Simulation summary

compound & space group & method & density of states within about 0.4 eV of the Fermi energy [states/eV per atom] \\
\hline
Ta6CN2 & P-31m, no. 162 & PBEsol & 0.329 \\